We ran DFT-r2SCAN on monoclinic CuH4P2O6 [#14] and found that its Vzz(Cu) is -15.1 ×10²¹ V/m², its electric field gradient asymmetry η at the copper nucleus is 0.19, its absolute value of eQV_zz/h at the copper nucleus is 80.1 MHz and its highest NQR transition frequency for Cu is 40.3 MHz.
When In2GaBi [P21/m] is calculated with r2SCAN+rVV10, the mean Bader basin volume V_Bader of In is 25.3 Å³, the mean Bader basin volume V_Bader of Ga is 21.2 Å³ and the mean Bader basin volume V_Bader of Bi is 31.4 Å³.
We ran r2SCAN+rVV10 on tetragonal SnS (tin monosulfide) [#129] and found that its energy separation between the two highest valence bands is 1.47 eV.
When rhombohedral AgHg6F12 [#148] is calculated with DFT-r2SCAN, the C_abs/V of a small sphere in water (400–700 nm) is 3.0 μm²/μm³ and the C_abs/V of a small sphere in water (700–1350 nm) is 21 μm²/μm³.
We ran DFT-r2SCAN on monoclinic K2LiNbO4 [#14] and found that its electron density-of-states effective mass is 0.61 m_0, its effective conduction band density of states (300 K) is 1.2e+19 per cm³, its ΔE to next CB is 0.80 eV, its hole effective mass mh* is 25 m_0, its valence-band density-of-states effective mass is 24 m_0 and its effective valence band density of states (300 K) is 2.9e+21 per cm³.
When tetragonal La2Sb [#139] is calculated with r2SCAN+rVV10, the CIE 1976 lightness is 71, the CIE a* is 0.00, the b* is 4 and the CIELAB chroma C* is 4.
We ran r2SCAN+rVV10 on orthorhombic La2ZnTe [#63] and found that its 5d orbital population per La atom (occupied states) is 2.3, its La 5d-band center vs. EF (occupied states) is -1.92 eV, its 4f orbital population per La atom (occupied states) is 0.1, its La 4f-band center vs. EF (occupied states) is -1.66 eV, its 3d orbital population per Zn atom (occupied states) is 9.9 and its Zn 3d-band center vs. EF (occupied states) is -6.98 eV.
We ran r2SCAN+rVV10 on monoclinic HgBF4 [#12] and found that its electron effective mass along a direction 2° from [101] is 0.80 m_0, its electron effective mass along the b axis is 0.97 m_0 and its electron effective mass along a direction 10° from [10−1] is 1.2 m_0.
When triclinic C12H10ClNO2Ru [#2] is calculated with r2SCAN+rVV10, the electron density-of-states effective mass is 4.8 m_0, the effective conduction band density of states (300 K) is 2.7e+20 per cm³, the ΔE to next CB is 0.06 eV, the hole effective mass mh* is 26 m_0, the valence-band density-of-states effective mass is 15 m_0 and the effective valence band density of states (300 K) is 1.5e+21 per cm³.
We ran r2SCAN shifted to the HSE06 gap on tetragonal CaSnO3 (calcium stannate) [#140] and found that its optical absorption edge at 1 μm⁻¹ (direct transitions only) is 4.30 eV, its computed absorption onset relative to the band gap is 0.24 eV, its optical absorption edge at 10 μm⁻¹ (direct transitions only) is 5.13 eV, its direct contribution to the absorption coefficient at 589 nm is 0.00 per μm and its ideal solar cell efficiency for a 0.5 μm thick absorber with direct absorption only is 0.0 %.
When orthorhombic YbAuSn [#44] is calculated with DFT-r2SCAN, the density of states at the Fermi energy is 0.64 per eV per atom.
We ran DFT-r2SCAN on CaRuF5 [C2/c] and found that its computed Eg is 0.81 eV.